Computed values

t-HfO2 (space group P42/nmc) co-doped with 6.25% Y and 6.25% Sc on cation sites plus 3.12% compensating V_O per O site (relaxed lattice parameters and positions (zero stress), one Hf28Y2Sc2O62 SQS, no configurational averaging) was studied in PBEsol (remark: the same calculation in r2SCAN+rVV10 missed its lab check; the tetragonal cell is distorted, and is tetragonal only on average), where its energy relative to the polar orthorhombic Pca2_1 phase equals -8.9 meV per formula unit.
W_{i} in MoSi2 (I4/mmm, tetragonal) was studied in PBEsol on r2SCAN geometries (remark: not checked against measurements; may not be converged with the cell's size; it pushes an atom of Mo off its site), where its W defect formation energy (reference: elemental bulk W) equals 7.95 eV.
Within optB88-vdW//rev-vdW-DF2, the dissociation of adsorbed SiHBr2 into adsorbed SiHBr and adsorbed Br on the Si-terminated (021) surface of C49-TiSi2 (indexed with a < c < b) (remark: the same calculation in rev-vdW-DF2 missed its lab check; the surface itself rearranges; no saddle, as the path falls straight to the products) is found to have a barrier along the proposed path, relative to the adsorbed reactant of 0.13 eV.
A surface O atom (bonded to 2 Si, and to Al of the adsorbate; 1.5 Å below the adsorbate-free surface's top heavy atom) beside intact adsorbed AlEt3 on amorphous SiO2 with a surface Si-CH3 density of 4.1 nm⁻² (surface coverage 0.69 nm⁻²) was studied in HSE06 ΔSCF on r2SCAN+rVV10 geometries (remark: its lab check passed, but had no case like this; one small patch, and a learned potential made the glass; at best metastable, as a reacted form is lower), where its O 1s BE (vs. E_vac of the adsorbate-free surface, one-point calibration to experiment) equals 537.79 eV and its O 1s binding energy shift relative to the substrate peak equals 0.52 eV.
Within r2SCAN+rVV10, a free-standing (001) film of 6 cation layers cut from polar orthorhombic (Pca21) HfO2 (polar axis c, with 4 H2O taken up on each face and 1 × (H⁺ taken off on the positive face and H⁺ added on the negative face) per 26 Å² cell) (remark: not checked against measurements) is found to have a mean cation–anion bond length in cation layer 1 (numbered from the positively polarized face) of 2.129 Å, a mean cation–anion bond length in cation layer 2 (numbered from the positively polarized face) of 2.133 Å, a mean cation–anion bond length in cation layer 3 (numbered from the positively polarized face) of 2.132 Å, a mean cation–anion bond length in cation layer 4 (numbered from the positively polarized face) of 2.131 Å, a mean cation–anion bond length in cation layer 5 (numbered from the positively polarized face) of 2.132 Å and a mean cation–anion bond length in cation layer 6 (numbered from the positively polarized face) of 2.127 Å.
Within B3LYP-D4/C-PCM with no outer waters, aqueous [Zr(C3H6NO2)(OH)3(H2O)] (distorted octahedral, singlet, ligand bound by 1 amine N and 1 carboxyl O; ligand, in any protonation state: L-alaninate) is found to have a highest harmonic vibrational frequency of 3846 cm⁻¹.
Within r²SCAN, F-doped amorphous In-Ga-O (one F_O, In:Ga = 1:1) (charge +1, as a fluoride ion, with F bonded to Ga at 1.96 Å, Ga at 2.00 Å, In at 2.41 Å) (remark: a learned potential made the glass) is found to have a highest harmonic wavenumber of the defect with the host atoms frozen of 416 cm⁻¹ and a Bader charge q_Bader of that F of -0.80 e.
Within rev-vdW-DF2//PBE0-D3(BJ), the gas-phase reaction Al(iPr-amd)(C2H5)2 → Al(iPr-amd)(C2H5) + C2H5 (iPr-amd: N,N'-diisopropylacetamidinate) (remark: not checked against measurements) is found to have a Δ_rH(298 K) of 311.9 kJ/mol.
Within optB88-vdW//r2SCAN+rVV10, the reaction Mo(CO)6 → MoC6O6(NH2)* (in which the surface's Si-N bond parts, with what it took from the surface in brackets) at a full inhibitor layer of benzenethiol (bound by PhSH + NH2* → C6H5S* + NH3; 3.4 per nm²), less one molecule per cell, on NH2/NH-terminated amorphous Si3N4 (4.3 NH2/nm², 4.3 NH/nm²) (lateral cell area: 1.16 nm²) (remark: not checked against measurements; its edge-sharing tetrahedra may be unusually reactive; one patch of a glass that a learned potential made; the slab has a lower form) is found to have a transition-state energy referenced to the reactants at infinite separation of 0.96 eV, an energy barrier with respect to the adsorbed state of 1.64 eV, a shift of the transition-state energy by the inhibitor, inhibited less uninhibited surface, each at its best site of 0.06 eV and a reaction energy to the adsorbed products, relative to the separated reactants of -0.46 eV.
The reaction MoCl5 → MoCl4* + Cl* at a full inhibitor layer of 1,3-diisopropylimidazol-2-ylidene (bound by IiPr → IiPr*; 0.9 per nm²) on amorphous Al2O3 with 7.2 OH per nm² (1.11 nm² cell) was studied in r2SCAN+rVV10 (remark: not checked against measurements; from a constrained structure, not a true saddle; one patch of a glass that a learned potential made; the slab has a lower form), where its transition-state energy referenced to the reactants at infinite separation equals -1.08 eV, its energy barrier with respect to the adsorbed state equals 1.00 eV and its shift of the transition-state energy by the inhibitor, inhibited less uninhibited surface, each at its best site equals 0.68 eV.
Within transition-state theory with Eckart tunneling on PW6B95-D3(BJ)//ωB97X-D3(BJ), the protonolysis reaction Al(CH3)3 + CH3CH(CH3)OH → Al(CH3CH(CH3)O)(CH3)2 + CH4 in the gas phase (remark: the same calculation in ωB97M-V missed its lab check on rates; overstated, as the saddle lies below the reactants) is found to have a log₁₀ of the rate coefficient in cm³ molecule⁻¹ s⁻¹ at 100 °C in the high-pressure limit of -12.5, a log₁₀ of the rate coefficient in cm³ molecule⁻¹ s⁻¹ at 200 °C in the high-pressure limit of -13.0, a log₁₀ of the rate coefficient in cm³ molecule⁻¹ s⁻¹ at 300 °C in the high-pressure limit of -13.4 and a log₁₀ of the rate coefficient in cm³ molecule⁻¹ s⁻¹ at 400 °C in the high-pressure limit of -13.6.
The reaction Be (adatom) + In (top layer) → Be (top layer) + In (adatom) (incorporation of an adatom) on clean (11-20) face of InN (1.40 nm² slab cell) was studied in r2SCAN+rVV10, where its Bader charge of the Be atom (as an adatom) equals 1.02 e and its Bader charge of the Be atom (in the top layer) equals 1.71 e.
the WF5/W(110) adsorption system was studied in rev-vdW-DF2 (remark: this method missed its lab check on binding energies), where its ΔG_ads (harmonic approximation, 200 °C, 10 Pa) equals -2.35 eV, its ΔG_ads (harmonic approximation, 300 °C, 10 Pa) equals -2.04 eV and its ΔG_ads (harmonic approximation, 400 °C, 10 Pa) equals -1.74 eV.
A full inhibitor layer of aniline (bound by aniline + Cl* → C6H6N* + HCl) on Si(100)-(2×1), with one Cl on each dimer atom (1.18 nm² cell, 3.4 molecules per nm²) was studied in optB88-vdW//r2SCAN+rVV10 (remark: r2SCAN+rVV10 missed its lab check on layers' densities and losses; this layer may not form), where its layer-averaged reaction energy per molecule equals 0.04 eV and its reaction energy of putting back the most weakly held molecule equals -0.18 eV.
non-defect Hf-O bond near the interface of a-InGaZnO4 covered by a-HfO2 (1.5 Å into the amorphous HfO2 from interface 2, total charge 0, reaction: Hf-O + H2 → Hf-H + H-O) was studied in RPBE (remark: one path at one site in one model; more than one step, with one saddle converged; not checked against measurements), where its forward activation energy equals 0.87 eV and its reverse reaction barrier equals 0.51 eV.
Within r2SCAN+rVV10, polar orthorhombic (Pca21) Hf0.5Zr0.5O2 with N on 3.12% of the anion sites and compensating vacancies on 1.56% of the O sites (fully relaxed, one Hf16Zr16O61N2 SQS, uniform switching through the tetragonal P4_2/nmc structure) is found to have a mean anion shift relative to the cation sublattice of 0.534 Å and a path-averaged Z* per anion of -1.97 e.